First-principles data

ωB97M-V//ωB97X-D3(BJ) gives the gas-phase reaction e⁻ + Sc(i-C3H7)Cl2 → ScCl2⁻ + i-C3H7⁺ + e⁻ (remark: not checked against measurements; unsure, as CCSD(T) disagrees) a thermochemical threshold Eth(0 K) of 8.32 eV. PBE0-D3(BJ)//ωB97X-D3(BJ) gives the gas-phase dissociative ionization e⁻ + Hf(iPr)(NMe2)3 → Hf(iPr)(NMe2)2 + NMe2⁺ (rearranged) + 2 e⁻ (remark: not checked against measurements) a thermochemical threshold Eth(0 K) of 9.98 eV. B2GP-PLYP-D3(BJ)//ωB97X-D3(BJ) predicts that the gas-phase dissociative ionization e⁻ + Mo(CO)5(NMe3) → Mo(CO)5⁺ + NMe3 + 2 e⁻ (remark: not checked against measurements) has a thermochemical threshold Eth(0 K) of 9.93 eV. r2SCAN-D4//ωB97X-D3(BJ) predicts that the gas-phase dissociative ionization e⁻ + TiCp(NMe2)3 → TiCp(NMe2)2 + NMe2⁺ (rearranged) + 2 e⁻ (remark: not checked against measurements) has a thermochemical threshold Eth(0 K) of 8.75 eV. PBE0-D3(BJ)//ωB97X-D3(BJ) gives the gas-phase dissociative electron attachment e⁻ + SeCl(OSiMe3) → Se(OSiMe3)⁻ + Cl (remark: not checked against measurements) a thermochemical threshold Eth(0 K) of 0.76 eV. B2GP-PLYP-D3(BJ)//ωB97X-D3(BJ) predicts that the gas-phase ion-pair formation e⁻ + Hdmap → CH3CH(CH2)OH⁻ + NMe2⁺ (rearranged) + e⁻ (parent molecule: 1-dimethylamino-2-propanol) (remark: not checked against measurements) has a thermochemical threshold Eth(0 K) of 8.54 eV. CCSD(T)//ωB97X-D3(BJ) gives the gas-phase ion-pair formation e⁻ + Ni(NMe2) → Ni⁻ + NMe2⁺ (rearranged) + e⁻ (remark: not checked against measurements; spin-contaminated) a thermochemical threshold Eth(0 K) of 6.99 eV. ωB97M-V//ωB97X-D3(BJ) gives the gas-phase dissociative ionization e⁻ + Zr(tBu)(OMe)3 → Zr(tBu)(OMe)2⁺ + OCH3 + 2 e⁻ (remark: not checked against measurements) a thermochemical threshold Eth(0 K) of 10.44 eV. B2GP-PLYP-D3(BJ)//ωB97X-D3(BJ) predicts that the gas-phase dissociative electron attachment e⁻ + BMe2(acac) → BMe(acac) + CH3⁻ (acac: acetylacetonato) (remark: not checked against measurements) has a thermochemical threshold Eth(0 K) of 2.31 eV. ωB97M-V//ωB97X-D3(BJ) gives the gas-phase dissociative ionization e⁻ + VO(OEt)3 → VO(OEt)2 + OEt⁺ (rearranged) + 2 e⁻ (remark: not checked against measurements) a thermochemical threshold Eth(0 K) of 9.66 eV. ωB97M-V//ωB97X-D3(BJ) gives the gas-phase dissociative electron attachment e⁻ + YEt2(OH) → YEt2⁻ (rearranged) + OH (remark: not checked against measurements) a thermochemical threshold Eth(0 K) of 4.81 eV. ωB97M-V//ωB97X-D3(BJ) predicts that the gas-phase dissociative electron attachment e⁻ + La(iPr-fmd)3 → La(iPr-fmd)2 + iPr-fmd⁻ (iPr-fmd: N,N'-diisopropylformamidinato) (remark: not checked against measurements) has a thermochemical threshold Eth(0 K) of 3.16 eV. ωB97M-V//ωB97X-D3(BJ) gives the gas-phase dissociative ionization e⁻ + NbCl4(OSiMe3) → NbCl4 + OSiMe3⁺ (rearranged) + 2 e⁻ (remark: not checked against measurements) a thermochemical threshold Eth(0 K) of 9.91 eV. B2GP-PLYP-D3(BJ)//ωB97X-D3(BJ) predicts that the gas-phase dissociative electron attachment e⁻ + Ru(CO)(tBu-dad) → Ru(CO) + tBu-dad⁻ (tBu-dad: 1,4-di-tert-butyl-1,4-diazabutadiene) (remark: not checked against measurements; a ground state's spin is unsure) has a thermochemical threshold Eth(0 K) of 3.10 eV. ωB97M-V//ωB97X-D3(BJ) gives the gas-phase ion-pair formation e⁻ + Hf(NiPr2)(OMe)3 → Hf(OMe)3⁻ + NiPr2⁺ (rearranged) + e⁻ (remark: not checked against measurements) a thermochemical threshold Eth(0 K) of 8.28 eV. CCSD(T)//ωB97X-D3(BJ) gives the gas-phase dissociative ionization e⁻ + Co(NH2)(chd) → Co(NH2)⁺ + chd + 2 e⁻ (chd: 1,3-cyclohexadiene) (remark: not checked against measurements; a ground state's spin is unsure; spin-contaminated) a thermochemical threshold Eth(0 K) of 9.46 eV. CCSD(T)//ωB97X-D3(BJ) gives the gas-phase ion-pair formation e⁻ + SiMe3(iBu) → SiMe3⁻ + iBu⁺ (rearranged) + e⁻ (remark: not checked against measurements) a thermochemical threshold Eth(0 K) of 9.48 eV. ωB97M-V//ωB97X-D3(BJ) gives the gas-phase dissociative electron attachment e⁻ + LaEt2(OH) → LaEt2⁻ (rearranged) + OH (remark: not checked against measurements) a thermochemical threshold Eth(0 K) of 4.87 eV. B2GP-PLYP-D3(BJ)//ωB97X-D3(BJ) predicts that the process MgCl(NiPr2)(g) + e⁻ → Mg(NiPr2)(g) + Cl⁺(g) + 2e⁻ (remark: not checked against measurements) has a thermochemical threshold Eth(0 K) of 17.79 eV. r2SCAN-D4//ωB97X-D3(BJ) gives the gas-phase dissociative electron attachment e⁻ + Co(NH2)(iPr-amd) → Co(iPr-amd) + NH2⁻ (iPr-amd: N,N'-diisopropylacetamidinato) (remark: not checked against measurements) a thermochemical threshold Eth(0 K) of 3.08 eV. PBE0-D3(BJ)//ωB97X-D3(BJ) gives the gas-phase dissociative ionization e⁻ + Sn(hmds)(OH) → Sn(OH)⁺ + hmds + 2 e⁻ (hmds: bis(trimethylsilyl)amido) (remark: not checked against measurements) a thermochemical threshold Eth(0 K) of 10.16 eV. B2GP-PLYP-D3(BJ)//ωB97X-D3(BJ) predicts that the gas-phase dissociative electron attachment e⁻ + AsH(NEt2)2 → As(NEt2)2⁻ + H (remark: not checked against measurements) has a thermochemical threshold Eth(0 K) of 1.94 eV. ωB97M-V//ωB97X-D3(BJ) predicts that the gas-phase dissociative electron attachment e⁻ + AsMe2(tBu) → AsMe2 + tBu⁻ (remark: not checked against measurements) has a thermochemical threshold Eth(0 K) of 2.57 eV. CCSD(T)//ωB97X-D3(BJ) gives the gas-phase DEA channel Co(CO)2(NO)(PH3) + e⁻ → Co(CO)2(PH3) + NO⁻ (remark: not checked against measurements; some of this molecule's thresholds have a large triples correction; spin-contaminated) a thermochemical threshold Eth(0 K) of 2.34 eV.